| compound | space group | case | method | Seebeck coefficient S at T = 900 K and doping concentration 1e+18 cm⁻³ [μV/K] | Seebeck coefficient S at T = 900 K and doping concentration 1e+19 cm⁻³ [μV/K] | Seebeck coefficient S at T = 900 K and doping concentration 1e+20 cm⁻³ [μV/K] | Seebeck coefficient S at T = 900 K and doping concentration 1e+21 cm⁻³ [μV/K] |
|---|---|---|---|---|---|---|---|
| MoO3 | Cmcm | holes | HSE06 + SOC | 818 | 619 | 421 | 223 |